parallel bilayer of BN in Ab Ab stacking, biaxial strain of +2%, stacking sequence read from the bottom up, capital letters denote anions | rev-vdW-DF2 (remark: not checked against measurements; sensitive to the choice of valence shells) | energy relative to Ab Bc stacking 27.98 meV per unit cell | interlayer separation measured between the facing planes of atoms 3.584 Å